First-principles data

Task: estimate the r²SCAN+U result for CoFeVO₄ in Pm, #6.
Answer: largest atomic moment 3.94 μB, magnetisation 0.00 T and lead of parallel spins over the best other order -120 meV per magnetic atom

Q: What does r2SCAN give for KEuTi₂O₆ in P4/mmm, #123?
A: The largest atomic moment is 6.16 μB, the magnetisation is 0.60 T, the size of the spin polarisation at Fermi level is 100 % and the lead of parallel spins over the best other order is 5 meV per magnetic atom.

Q: What does r2SCAN give for Cu₃Ru₄O₁₂ in Im3̄, #204?
A: The largest atomic moment is 1.13 μB, the magnetisation is 0.41 T, the size of the spin polarisation at Fermi level is 97 % and the lead of parallel spins over the best other order is 28 meV per magnetic atom.

Q: What does r2SCAN give for Mn₂FeGe in I4/mmm, #139?
A: The largest atomic moment is 3.21 μB, the magnetisation is 0.00 T, the size of the spin polarisation at Fermi level is 0.0 % and the lead of parallel spins over the best other order is -6 meV per magnetic atom.

Q: What does r2SCAN give for cubic Laves phase YCo2 in Fd-3m?
A: The largest atomic moment is 1.47 μB, the magnetisation is 0.50 T, the size of the spin polarisation at Fermi level is 75 % and the lead of parallel spins over the best other order is 35.4 meV per magnetic atom.
Experimentally, YCo2 (amorphous) has a saturation moment per atom of 1.07 μB (per Co atom, extrapolated to 0 K).

Task: estimate the r2SCAN result for Li₃La₃Ir₂O₁₂ in P1, #1.
Answer: largest atomic moment 1.08 μB, magnetisation 0.00 T and lead of parallel spins over the best other order -39 meV per magnetic atom

Q: What does r2SCAN give for Fe₈C in I4/mmm, #139?
A: The largest atomic moment is 3.02 μB, the magnetisation is 2.34 T, the size of the spin polarisation at Fermi level is 17 % and the lead of parallel spins over the best other order is 136 meV per magnetic atom.

Task: estimate the r2SCAN result for Bi₂CoMnO₆ in R3, #146.
Answer: largest atomic moment 2.58 μB and magnetisation 0.00 T